DFT results

Calculations on the hydrolysis of the Si–Cl bond of SiCl(OH)₂-Cl in water (associative reaction in pure water with 3 more waters included explicitly) with ωB97M-V/C-PCM//B3LYP-D4 (remark: this method missed its lab check) yield a largest free energy barrier at 25 °C measured from the reactants or any preceding minimum of 35.3 kJ mol⁻¹ and a log10 of the Eyring rate constant per bond (s⁻¹) in pure water at 25 °C of 6.6.